Simulation summary

zinc-blende GaAs [F-43m], B on Ga's site next to a vacancy of As, charge +3, atom: As with 1 B at 2.05 Å and 3 Ga at 2.52 to 2.53 Å, 2.1 Å from the defect by PBEsol ΔSCF on r²SCAN geometries (remark: such values missed their lab check; one k-point can split like atoms by about 0.3 eV) -> EB(As 3d) − EB(As 3d, perfect crystal) 0.85 eV